compound; symmetry; theory; remark; alloy formation enthalpy from the I41/a parent compounds LuVO₄ and LuNbO₄ [meV/atom]
Lu₂NbVO₈; I4̄; r2SCAN; doubtful: the cell and its end members may not have kept one structure; 5.393